* polar Pca2₁ Hf0.5Zr0.5O2 with cation-site La and anion-site H fractions of 6.25% and 3.12% respectively, zero stress, one Hf15Zr15La2O62H2 special quasirandom structure (SQS): r2SCAN+rVV10 mean Born dynamical charge of La 4.18 e, mean Born dynamical charge of Hf 5.23 e, mean Born dynamical charge of Zr 5.29 e, mean Born dynamical charge of O -2.65 e, mean Born dynamical charge of H -0.95 e